| compound | space group | case | theory | remark | result |
|---|---|---|---|---|---|
| YRuSi | Pnma | - | PBEsol+DMFT | - | maximum PM-phase persistent d-shell moment 0.073 μ_B; largest unscreened (instantaneous) d-shell local moment 1.464 μ_B; mass enhancement factor 1.069 |
| stannite-type Cu2HgSnTe4 | - | ruthenium at the copper position (Ru(Cu)), 1 in 8 | PBEsol+DMFT | - | maximum PM-phase persistent d-shell moment 0.521 μ_B; largest unscreened (instantaneous) d-shell local moment 1.483 μ_B |
| MnAl | Pm-3m | - | PBEsol+DMFT | - | maximum PM-phase persistent d-shell moment 1.961 μ_B; largest unscreened (instantaneous) d-shell local moment 2.568 μ_B; mass enhancement factor 4.283 |
| Ni6In2BiSb | P-6m2 | - | PBEsol+DMFT | - | maximum PM-phase persistent d-shell moment 0.101 μ_B; largest unscreened (instantaneous) d-shell local moment 0.988 μ_B |
| Mn4InCo7Si4 | Immm | close pair | PBEsol+DMFT | - | maximum PM-phase persistent d-shell moment 3.355 μ_B; largest unscreened (instantaneous) d-shell local moment 3.539 μ_B |
| ZrNbMoIr | F-43m | Sn substituting for Nb, 25% Sn | PBEsol+DMFT | - | maximum PM-phase persistent d-shell moment 0.000 μ_B; largest unscreened (instantaneous) d-shell local moment 1.712 μ_B |
| half-Heusler TaCoSn | - | (110) surface plane, 4.2 Å film | PBEsol+DMFT | - | maximum PM-phase persistent d-shell moment 0.107 μ_B; largest unscreened (instantaneous) d-shell local moment 1.417 μ_B; mass enhancement factor 1.102 |
| columbite titanium dioxide | - | - | PBEsol+DMFT | - | maximum PM-phase persistent d-shell moment 0.021 μ_B; largest unscreened (instantaneous) d-shell local moment 1.155 μ_B |
| Zr4VIrGa2 | I4/mmm | - | PBEsol+DMFT | - | maximum PM-phase persistent d-shell moment 0.507 μ_B; largest unscreened (instantaneous) d-shell local moment 1.873 μ_B; mass enhancement factor 1.162 |
| DyNi2P2 | I4/mmm | yttrium at the dysprosium position (Y(Dy)), 1 in 5 | PBEsol+DMFT | - | maximum PM-phase persistent d-shell moment 0.032 μ_B; largest unscreened (instantaneous) d-shell local moment 0.962 μ_B |
| Zn2Cr3GaSe8 | R-3m | neutral selenium vacancy (V(Se)) (next to 3 Cr and 1 Zn), 28-atom cell | PBEsol+DMFT | not the ground state | maximum PM-phase persistent d-shell moment 3.758 μ_B; largest unscreened (instantaneous) d-shell local moment 3.901 μ_B |
| Fe2Ir4GaAl | P4/mmm | neutral iridium-on-aluminum antisite (Ir(Al)), 32-atom cell | PBEsol+DMFT | - | maximum PM-phase persistent d-shell moment 2.877 μ_B; largest unscreened (instantaneous) d-shell local moment 3.025 μ_B |
| Mg2HfTi3O10 | Cm | - | PBEsol+DMFT | - | maximum PM-phase persistent d-shell moment 0.000 μ_B; largest unscreened (instantaneous) d-shell local moment 1.167 μ_B |
| reidite (zirconium silicate) | I41/a | copper at the zirconium position (Cu(Zr)), 1 in 8 | PBEsol+DMFT | - | maximum PM-phase persistent d-shell moment 0.653 μ_B; largest unscreened (instantaneous) d-shell local moment 0.930 μ_B |
| CoGeTe | Pbca | neutral cobalt vacancy (V(Co)), 24-atom cell | PBEsol+DMFT | - | maximum PM-phase persistent d-shell moment 0.082 μ_B; largest unscreened (instantaneous) d-shell local moment 1.282 μ_B |
| FeCo2 | C2/m | - | PBEsol+DMFT | - | maximum PM-phase persistent d-shell moment 2.169 μ_B; largest unscreened (instantaneous) d-shell local moment 2.537 μ_B |
| Y6CoNiTe2 | Pm | - | PBEsol+DMFT | - | maximum PM-phase persistent d-shell moment 0.127 μ_B; largest unscreened (instantaneous) d-shell local moment 1.442 μ_B; mass enhancement factor 1.064 |
| CrNiP | Pnma | (010) surface plane, 7.0 Å film | PBEsol+DMFT | not the ground state | maximum PM-phase persistent d-shell moment 3.796 μ_B; largest unscreened (instantaneous) d-shell local moment 3.970 μ_B |
| orthorhombic YVO3 | - | lead at the yttrium position (Pb(Y)), 1 in 8 | PBEsol+DMFT | - | maximum PM-phase persistent d-shell moment 1.828 μ_B; largest unscreened (instantaneous) d-shell local moment 2.099 μ_B |
| TaTi2Fe3As3 | Amm2 | - | PBEsol+DMFT | - | maximum PM-phase persistent d-shell moment 0.523 μ_B; largest unscreened (instantaneous) d-shell local moment 1.798 μ_B; mass enhancement factor 1.526 |
| AgCo2NiF8 | - | (010) slab, about 10 Å thick (on the ordered crystal's own axes) | PBEsol+DMFT | not the ground state | maximum PM-phase persistent d-shell moment 2.906 μ_B; largest unscreened (instantaneous) d-shell local moment 2.922 μ_B |
| NbIr3 | Pm-3m | Ta substituting for Ir, 1 in 24 | PBEsol+DMFT | - | maximum PM-phase persistent d-shell moment 0.059 μ_B; largest unscreened (instantaneous) d-shell local moment 1.694 μ_B |
| Co3CuS8 | R-3 | Al substituting for Co, 1 in 6 | PBEsol+DMFT | - | maximum PM-phase persistent d-shell moment 0.776 μ_B; largest unscreened (instantaneous) d-shell local moment 1.502 μ_B |
| Mn2B (dimanganese boride) | I4/mcm | iron at the manganese position (Fe(Mn)), 1 in 16 | PBEsol+DMFT | - | maximum PM-phase persistent d-shell moment 0.464 μ_B; largest unscreened (instantaneous) d-shell local moment 2.007 μ_B |
| MnFe2Ni3 | C2/m | - | PBEsol+DMFT | - | maximum PM-phase persistent d-shell moment 3.368 μ_B; largest unscreened (instantaneous) d-shell local moment 3.569 μ_B |
| Sc5Ni2Bi | I4/mcm | neutral nickel vacancy (V(Ni)), 32-atom cell | PBEsol+DMFT | - | maximum PM-phase persistent d-shell moment 0.041 μ_B; largest unscreened (instantaneous) d-shell local moment 1.033 μ_B |
| chalcopyrite CuAlSe2 | I-42d | Ni substituting for Cu, 10% Ni | PBEsol+DMFT | - | maximum PM-phase persistent d-shell moment 0.955 μ_B; largest unscreened (instantaneous) d-shell local moment 1.034 μ_B |
| MnFe6Ge6 | P6/mmm | - | PBEsol+DMFT | - | maximum PM-phase persistent d-shell moment 3.471 μ_B; largest unscreened (instantaneous) d-shell local moment 3.628 μ_B |
| Ti4Cr2C3N3 | P3m1 | silicon at the carbon position (Si(C)) (site 3 of 3), 1 in 12 | PBEsol+DMFT | - | maximum PM-phase persistent d-shell moment 2.317 μ_B; largest unscreened (instantaneous) d-shell local moment 2.781 μ_B |
| Pt2PdF9 | P321 | neutral platinum vacancy (V(Pt)), 36-atom cell | PBEsol+DMFT | - | maximum PM-phase persistent d-shell moment 1.392 μ_B; largest unscreened (instantaneous) d-shell local moment 1.589 μ_B |
| cubic CuRh2O4 | - | - | PBEsol+DMFT | - | maximum PM-phase persistent d-shell moment 0.000 μ_B; largest unscreened (instantaneous) d-shell local moment 0.197 μ_B |
| IrCo2Ni2Al5 | P4mm | (110) surface plane, 4.1 Å film | PBEsol+DMFT | - | maximum PM-phase persistent d-shell moment 0.823 μ_B; largest unscreened (instantaneous) d-shell local moment 1.514 μ_B; mass enhancement factor 2.415 |